Calculated properties

Within BLYP, MnAl4 (I4/m, #87) is found to have an electronic density of states near the Fermi level (within about 0.2 eV) of 0.500 states/eV per atom, a spin polarisation near the Fermi level of -26.01 % and a maximum local spin moment of 1.436 μ_B.

Within DFT-HSE06, IrAu5 (C2/m, #12) is found to have an E_form of 0.2 eV/atom.

Within MACE-MPA-0 (machine-learned potential), LiZrNiIn (P4/nmm, #129) (remark: without LO-TO splitting) is found to have a highest Γ-point phonon frequency of 363 cm^-1.

Within MACE-MPA-0 (machine-learned potential), TiRuCu (I4mm, #107) is found to have a cell volume per atom of 14 Å^3/atom.

Within MACE-MPA-0 (machine-learned potential), Sr2RhZnN (P4/mmm, #123) is found to have a lowest optical-branch frequency at the BZ center (negative for an imaginary mode) of -31.82 cm^-1.

Within DFT-PBEsol, TiMn2In (P4/mmm, #123) (remark: doubtful) is found to have a ρ of 7.891 g cm⁻³, a mean nearest-neighbour distance of 2.658 Å, a lattice constant a of 4.173 Å, a lattice parameter c of 3.293 Å and a mean distance d_avg of the 8 nearest atoms from the In site of 2.658 Å.

CoPtPdSi3 (P4mm) was studied in MACE-MPA-0 (machine-learned potential) (remark: doubtful: it relaxed to a cell whose proportions differ from the given one's by over 8%), where its lowest optical-branch frequency at the BZ center (negative for an imaginary mode) equals -50.45 cm^-1.

Within DFT-HSE06, B3AlNAs3 (P3m1, #156) (remark: without LO-TO splitting) is found to have a highest Γ-point phonon frequency of 935 cm^-1.

Nb3TiSi2Sn2 (P-6m2, #187) was studied in optB88-vdW, where its electronic density of states near the Fermi level (within about 0.4 eV) equals 0.539 states/eV per atom.

Rh2Al3 (P-3m1, #164) was studied in DFT-HSE06, where its elastic stiffness constant C33 equals 288.1 GPa, its elastic stiffness constant C44 equals 37.45 GPa, its ν_H equals 0.356, its polycrystalline P-wave velocity equals 6.087 km s⁻¹, its transverse elastic wave velocity in the polycrystal equals 2.878 km s⁻¹ and its Debye temperature Θ_D from the average sound velocity equals 389.6 K.

Ag2ZnSnS3Te (Cm) (Cm order with 100% unlike pairs) was studied in DFT-PBEsol, where its cell volume per atom equals 24 Å^3/atom.

Within v2-sregTM, Hf3MoN3 (R3m, #160) (pressure: 1.5 GPa) is found to have an electronic density of states near the Fermi level (within about 0.2 eV) of 0.704 states/eV per atom.